Computed values

compound  space group  system  functional  bulk modulus B [GPa]
orthorhombic ZrCu2SiGe  Cmcm  -  MACE-MPA-0 (machine-learned potential)  139
cubic RhAl3  Pm-3n  -  PET-OMAD-S (machine-learned potential)  134
rhombohedral Ag3WO3F3  R3  -  DFT-HSE06  44
SrMg2AsP  P3m1  1 + 1 superlattice  SOGGA  55
monoclinic Sn2PbSi  C2  -  DFT-PBEsol  45
monoclinic Ga2IBr3  Cm  -  HSE06+D3(BJ)  12
monoclinic La2Ag3Al  Cm  -  PET-OMat-S (machine-learned potential)  55
tetragonal Cd3Pt4Al  I4/mmm  -  PET-OMAD-S (machine-learned potential)  165
Na2Mg2Si2O7  P-31m  -  DFT-PBEsol  117
rhombohedral NaNiCl3  R-3  -  DFT-PBEsol  36
rhombohedral CdBe3Se3Te  R3m  -  DFT-PBEsol  65
orthorhombic TiWAl  Fmm2  -  DFT-PBEsol  168
orthorhombic LuCoZn  Imma  -  DFT-HSE06  106
orthorhombic AuPd2Al4  Cmmm  -  PET-OMat-S (machine-learned potential)  130
tetragonal RuCoNiAl3  P4mm  -  MACE-MPA-0 (machine-learned potential)  178
Al4PAs2Sb  I-4  -  GFN1-xTB (tight binding)  70